ωB97M-V//ωB97X-D3(BJ) gives gaseous Mn(NH2)(CO)3 (name: amidotricarbonylmanganese) a Mn 3d share of the orbital emptied by vertical ionization of 66 %, a O 2p share of the orbital emptied by vertical ionization of 14 %, a C 2p share of the orbital emptied by vertical ionization of 12 % and a root-mean-square radius of the orbital emptied by vertical ionization of 1.5 Å.